Computed values

Crystal  Symmetry  Functional  Elastic tensor component C44 [GPa]  Elastic tensor component C55 [GPa]  Elastic tensor component C66 [GPa]
GeSbTe  Pnna  r2SCAN+rVV10  7.8  8.5  31.2